Simulation summary

1. Hf2ZrSnO8 [P1, triclinic], ε_[001] = +0.8%, uniaxial: HSE06@PBE calculated band gap 5.30 eV
2. Ga3AlO6 [R3]: LDA electron band mass 0.26 m0
3. HfSn3Se8 [I-42m, tetragonal], (001) in-plane biaxial strain of +1.5%: GGA-PBEsol unit cell dimension a 6.490 Å, cell length c 14.43 Å, density 6.374 g/cm^3, mean nearest-neighbour distance 2.661 Å, distance from selenium to the closest atom in its first coordination shell 2.613 Å, d_max from Se to its first coordination shell 3.133 Å
4. BiSb3Te6 [R3m, rhombohedral], (0001) in-plane biaxial strain of -0.5%: PBE+D3(BJ) mean atomic volume 31.8 Å³ per atom
5. BiTiO3 [R3m]: GGA-PBEsol density 8.156 g/cm^3, mean nearest-neighbour distance 2.035 Å, unit cell dimension a 5.584 Å, cell length c 6.895 Å, avg. NN distance at the Ti site (6 neighbors) 1.985 Å
6. HfPbSi2N4O2 [P1, triclinic]: GGA-PBE electron band mass 0.82 m0
7. LiCo2P2O8 [C2]: r²SCAN largest local magnetic moment (spin contribution) 2.960 Bohr magnetons
8. MgPb2Se2Te [Imm2]: PBE0@PBE calculated minimum vertical band gap 1.894 eV